{"compound": "the gas-phase dissociative electron attachment e⁻ + SnCl(OH) → SnCl + OH⁻", "method": "r2SCAN-D4//ωB97X-D3(BJ)", "remark": "not checked against measurements", "0 K thermochemical limit for the reaction [eV]": 2.34}
{"compound": "the gas-phase dissociative electron attachment e⁻ + ZrMeCl3 → ZrMeCl2 + Cl⁻", "method": "B2GP-PLYP-D3(BJ)//ωB97X-D3(BJ)", "remark": "not checked against measurements", "0 K thermochemical limit for the reaction [eV]": 1.66}